Simulation summary

When TaMoCuPt intermetallic in Pmmm is calculated with PET-OMAD-S (machine-learned potential), the mean atomic volume is 14.6 Å³ per atom. When rubidium iron selenide (RbFeSe2) in I-4m2 is calculated with r2SCAN meta-GGA (remark: not the ground state; doubtful: it relaxed to a cell whose proportions differ from the given one's by over 8%; without LO-TO splitting), the highest Γ-point phonon frequency is 256 cm^-1.